Task: estimate the r²SCAN+rVV10 result for Cu₃Ho₂RbS₅ (Cmcm, no. 63).
Answer: rigidity modulus 39 GPa and E 97 GPa

Task: estimate the r²SCAN result for ordered V₅Ge₁.₅Si₁.₅ (Fmm2, no. 42).
Answer: rigidity modulus 123 GPa and E 292 GPa

Task: estimate the r²SCAN result for Co₆Fe (C2/m, no. 12).
Answer: rigidity modulus 110 GPa and E 279 GPa

Q: What does r²SCAN give for RhCo₂S₄ (Imma, no. 74)?
A: The rigidity modulus is 57 GPa and the E is 146 GPa.